Calculated properties

PbMgSeTe (R3m, rhombohedral)
functional: PBEsol
formation energy: -0.71 eV/atom

HfZr3Ge4 (Cm, monoclinic)
functional: r²SCAN
formation energy: -0.82 eV/atom

Zr2Si3C5 (I-4m2, tetragonal)
functional: r2SCAN+rVV10
remark: doubtful: it includes the strain energy of another functional's geometry
formation energy: -0.19 eV/atom

Sr3PBr3 (Pm-3m)
functional: r²SCAN
formation energy: -2.16 eV/atom

V6CuAg3 (Amm2, orthorhombic)
functional: PBEsol
formation energy: 0.13 eV/atom

SnTaF6 (Fm-3m, cubic)
functional: r²SCAN
formation energy: -2.80 eV/atom

Sr2SF2 (P-3m1, trigonal)
functional: r²SCAN
formation energy: -3.52 eV/atom

AuPd2In3 (P4/mmm)
functional: SG4
formation energy: -0.40 eV/atom